DFT results

Formula, Space group, System, Theory, Remark, Result
fluorite-type CoSi2, Fm-3m, -, r2SCAN + Boltzmann transport, this method missed its lab check, EMFP at 295 K (ρλ product / phonon-limited resistivity) 10.7 nm; current-weighted electron mean free path at 295 K 11.3 nm
W on Mo's site beside an adatom of H in free-standing monolayer 2H-MoSe2, -, -, HSE, "the same atoms are lower as another defect; such sites, shapes and spins missed their lab check", "M_tot (spin only, q = 0) 1 μ_B; dNN(W–Se), q = 0 2.52 Å; q_Bader(W), charge state 0 1.20 e; dNN(H–Se), q = 0 1.52 Å; H height above the top atomic layer in charge state 0 1.15 Å; q_Bader(H), charge state 0 -0.07 e"
α-AlF3(01-12) plus one AlF3 unit, -, "reaction Al(HCOO)2* + F* + HCOOH(g) → Al(HCOO)3* + HF(g) at the added Al atom (originally bonded to 5 F), A = 1.92 nm² per surface cell", rev-vdW-DF2//r2SCAN+rVV10, not checked against measurements; a state may be metastable, reaction energy of ligand uptake 0.38 eV
F_O in a-InGaZnO4, -, "O site coordinated by one Ga (1.89 Å), two Zn (2.07, 2.15 Å) and one In (2.13 Å) in the pristine host, Fermi level at CBM, relative to ½F2 and ½O2", r²SCAN, a learned potential made the glass; not checked against measurements; one site in one model; in a larger cell the conduction band may take its electrons; includes a lasting rearrangement of the glass, defect formation energy E^f[X^q] for q = -1 0.42 eV
gas-phase reaction AlMe2(nPr) → AlMe2 + nPr, -, -, a collision-limit estimate on ωB97M(2)//PBE0-D3(BJ), not checked against measurements, upper bound on log10(k∞/s⁻¹) at 200 °C -17.5; upper bound on log10(k∞/s⁻¹) at 300 °C -11.1; upper bound on log10(k∞/s⁻¹) at 400 °C -6.6
a-SiO2 (4.1 OH/nm²), -, "reaction O-H* + Ru(dmbd)(CO)3 → O-Ru(CO)3(dmbd·H)* (Ru(dmbd)(CO)3 = tricarbonyl(2,3-dimethylbutadiene)ruthenium) at a full inhibitor layer of bis(dimethylamino)dimethylsilane (bound by SiMe2(NMe2)2 + H* → SiC4H12N* + C2H7N; 2.1 per nm²), 10 Pa gas pressure, 1.45 nm² cell", transition-state theory on rev-vdW-DF2//r2SCAN+rVV10, "not checked against measurements; one patch of a glass that a learned potential made; the product can fall back, so it assumes a further step that takes 1 s; the slab has a lower form; with estimated vibrations", "log10(r_net / s⁻¹) per site at 150 °C, competing reactions neglected -29.9; log10(r_net / s⁻¹) per site at 250 °C, competing reactions neglected -25.3; log10(r_net / s⁻¹) per site at 350 °C, competing reactions neglected -23.7"
a-Ta2O5 (4.7 OH/nm²), -, "full inhibitor layer of pyridine (bound by pyridine → pyridine*), lateral cell area 1.27 nm², 1.6 molecules per square nanometre", rev-vdW-DF2//r2SCAN+rVV10, r2SCAN+rVV10 missed its lab check on layers' densities and losses; one more molecule would fit; one patch of a glass that a learned potential made; the slab has a lower form, average reaction energy per molecule -1.28 eV; re-adsorption reaction energy of the least strongly bound molecule -1.16 eV
gas-phase reaction NbF4I → NbF4 + I, -, -, ωB97M-V//PBE0-D3(BJ), not checked against measurements, "DH_298 (bond dissociation enthalpy) 184.1 kJ/mol; ΔG (298 K, 1 bar) 144 kJ/mol; ΔG (500 K, 1 bar) 116 kJ/mol; ΔG (700 K, 1 bar) 88 kJ/mol"
Ag monomer on bare MgO(100), -, adsorbed without reacting with the surface, HSE06+D3(BJ)//r2SCAN+rVV10, the same calculation in r2SCAN+rVV10 missed its lab check, energy released on adsorbing a free atom from vacuum (positive if exothermic) 0.71 eV
"OH-covered Cu2O(100) (5.6 bridging OH per nm²), a model for native Cu oxide", -, "HfCl4 adsorbed on a full inhibitor layer of butanethiol (bound by BuSH + OH* → C4H9S* + H2O; 5.6 per nm²), 10 Pa gas pressure, 1.43 nm² cell", transition-state theory on rev-vdW-DF2//r2SCAN+rVV10, not checked against measurements; with estimated vibrations, "log₁₀ of the equilibrium fractional surface coverage of the undissociated molecule at 250 °C, reactions excluded -10.7"
monoclinic tungsten pentachloride, C2/m, -, rev-vdW-DF2, open d shells are described poorly without a U, minimum Cl-Cl distance 3.105 Å; shortest Cl-W interatomic distance 2.255 Å; minimum W-W distance 3.103 Å
"aqueous conversion of [In(C2H7O7P2)(H2O)4]²⁺ (octahedral, singlet, ligand bound by 2 phosphoryl O, protonated at alcohol O and phosphoryl O ×3) to [In(C2H7O7P2)(H2O)5]²⁺ (octahedral, singlet, ligand bound by 1 phosphoryl O, protonated at alcohol O and phosphoryl O ×3)", -, "balanced by liquid water; ligand, in any protonation state: 1-hydroxyethane-1,1-diphosphonate", ωB97M-V/SMD//B3LYP-D4 with 12 explicit outer waters and a learned potential's vibrations, not checked against measurements; unsure by about 10 kJ/mol, Gibbs energy change under standard-state conditions at 25 °C 8.0 kJ/mol
clean (0001) surface of ruthenium, -, "reaction Si(nPr)Cl3 → SiC3H7* + Cl* + Cl* + Cl* (Si(nPr)Cl3 = trichloro(propyl)silane), slab cell with a surface area of 1.01 nm²", rev-vdW-DF2//r2SCAN+rVV10, r2SCAN+rVV10 missed its lab check on barriers, activation barrier from the adsorbed state 0.59 eV; ETS − E(separated reactants) -0.24 eV
gaseous AsCl, -, name: arsenic monochloride, binary-encounter-Bethe (BEB) theory on Hartree-Fock orbitals with an ωB97M-V threshold, not checked against measurements, peak electron-impact total ionization cross section (TICS) 7.29 Å²; position of the maximum in the electron ionisation cross-section 60 eV
tetragonal P42/nmc HfO2 with V substituting 3.12% of the cation sites and N substituting 1.56% of the anion sites, -, "zero stress, one Hf31VO63N special quasirandom structure (SQS)", r2SCAN+rVV10, "this method missed its lab check; the tetragonal cell is distorted, and is tetragonal only on average", "mean static dielectric constant at fixed strain 29.2; ε_min^S (static, smallest principal value) 18.0; middle eigenvalue of the static dielectric tensor at fixed strain 32.8; largest principal static dielectric constant at fixed strain 36.7"
elementary step Cu(C2H5)* + * → Cu(C2H4)* + H* on θ-CuAl2(001) with Al termination, -, -, RPBE//rev-vdW-DF2, "the barrier may be too low, as DFT didn't follow the whole path", activation energy (Ea) relative to the adsorbed reactant state 0.97 eV
polar orthorhombic (space group No. 29) Hf0.5Zr0.5O2 co-substituted with La (3.12% of cation sites) and Al (3.12% of cation sites) plus compensating O-site vacancies (1.56% of O sites), -, "zero stress, one Hf15Zr15LaAlO63 special quasirandom structure (SQS)", DFT-LDA, not checked against measurements, mean electronic dielectric constant 5.29
product adduct in the gas-phase ligand-exchange reaction of Nb(CH3)3Cl2 with AlCl3 to give Nb(CH3)2Cl3 and Al(CH3)Cl2, -, total electron spin 0, ωB97X-D3(BJ), -, d(Nb–C) for the bond broken by the reaction 4.90 Å; Mayer bond order of the reaction's scissile Nb–C bond 0.00; d(Al–Cl) for the bond broken by the reaction 4.38 Å; Mayer bond order of the reaction's scissile Al–Cl bond 0.00; Nb-Cl internuclear distance for the bond formed in going from reactants to products 2.29 Å; Nb-Cl MBO (bond formed on reaction) 1.25
isolated neutral Tc–Sn atom pair, -, "screened-to-unscreened ratio of the internuclear potential, for the lowest state found", scalar-relativistic r2SCAN, not checked against measurements, screening function χ at an internuclear separation of 0.8 Å 0.0155; screening function χ at an internuclear separation of 0.9 Å 0.0108; screening function χ at an internuclear separation of 1 Å 0.00772
gas-phase dissociative ionization e⁻ + Pd(allyl)(NH2) → Pd(NH2) + allyl⁺ + 2 e⁻, -, -, PBE0-D3(BJ)//ωB97X-D3(BJ), not checked against measurements, 0 K thermochemical limit for the reaction 10.83 eV
SiBr2I* → SiBrI* + Br* on the Si-terminated tetragonal MoSi2(112) surface, -, -, RPBE//rev-vdW-DF2, not checked against measurements, ΔrE for separately adsorbed species -0.30 eV
"H-terminated Ge(100)-(2×1), one H per surface dimer atom", -, "methylsilane adsorbed, 10 Pa gas pressure, 1.28 nm² cell", transition-state theory on optB88-vdW//r2SCAN+rVV10, not checked against measurements, "log₁₀ of the equilibrium fractional surface coverage of the undissociated molecule at 250 °C, reactions excluded -8.4"
polar orthorhombic (space group No. 29) HfO2 co-substituted with La (6.25% of cation sites) and Ce (3.12% of cation sites) plus compensating O-site vacancies (1.56% of O sites), -, "zero stress, one Hf29La2CeO63 special quasirandom structure (SQS)", r²SCAN, not checked against measurements, lattice parameter a 5.285 Å; lattice constant b 5.070 Å; lattice parameter c 5.128 Å
gas-phase reaction CH2CHNH2 → CH2CH + NH2, -, -, optB88-vdW//PBE0-D3(BJ), not checked against measurements, ΔrH(298 K) 422.9 kJ/mol